Computed values

With r²SCAN, we obtain for AgCrSe2 in R3m an energy separation to the next valence band of the same spin of 0.00 eV.
Calculations on Cs2Pb(SO4)2 in R-3m with r2SCAN shifted to the HSE06 gap+SOC yield an optical absorption edge at 1 μm⁻¹ (direct transitions only) of 5.25 eV, a calculated excess of the optical onset over the energy gap of 0.24 eV, an optical absorption edge at 10 μm⁻¹ (direct transitions only) of 5.25 eV, an α at 589 nm (direct transitions only) of 0.00 per μm and a maximum theoretical PV efficiency for a 0.5-micrometer-thick absorber (direct absorption only) of 0.0 %.
Calculations on Cs3NaAu2As2 in Pm with HSE06 yield a calculated band gap Eg of 1.31 eV.
Calculations on KClO3 phase II with r²SCAN yield a hull distance of 112 meV/atom, a cohesive energy Ec of 2.93 eV atom⁻¹ and a mass per unit volume of 2.51 g cm⁻³. Experiment gives KClO3 (monoclinic, P21/m) a density of 2.32 g/cm³.
Calculations on Pt2CuAl in P4/mmm with r²SCAN yield a bulk elastic modulus of 218 GPa.
Calculations on BaPtP2O7 in Pnma with r²SCAN yield a V/N of 14.8 Å3/atom.
With r²SCAN, we obtain for Lu3AlO6 in Cmc21 a hull distance of 30 meV/atom, a cohesive energy Ec of 7.07 eV atom⁻¹ and a mass per unit volume of 8.75 g cm⁻³.
Calculations on Ni2MnPtO8 in P2/m with r2SCAN+U yield a net spin moment of 0.25 Bohr magnetons per atom.
With r²SCAN, we obtain for Sc2Mn4Cu3C3 in C2/c a free-carrier plasma frequency of 1.59 eV, a √⟨v_F²⟩ of 1.52 ×10⁵ m/s, a resistivity–mean free path product (ρλ) of 31.2 ×10⁻¹⁶ Ω m², a lowest plasma frequency ωp of 1.06 eV, a largest principal value of ωp of 1.82 eV and a ρλ along the most favorable axis of 23.2 ×10⁻¹⁶ Ω m².
Calculations on PbMn2Br6 in C2/m with HSE06 yield a calculated minimum direct band gap of 4.13 eV and a calculated fundamental gap including spin–orbit effects of 3.32 eV.
Calculations on Ba2SnTe2F2 in P-4m2 with r2SCAN+rVV10 yield a calculated direct band gap with SOC of 1.49 eV.
With HSE06, we obtain for FrAcPo2 in R-3m a calculated minimum direct band gap of 2.32 eV, a calculated fundamental gap including spin–orbit effects of 1.40 eV and a calculated direct band gap with SOC of 1.49 eV.